First-principles data

We ran DD-PBE0 on HSE06 geometries on substitutional platinum on the magnesium site (PtMg) in MgO (charge 0, spin 1, about Oh symmetry) and found that its spin population summed over all Mg atoms is 0.01 electrons, its spin population summed over all O atoms is 0.61 electrons and its spin population summed over all Pt atoms is 1.38 electrons.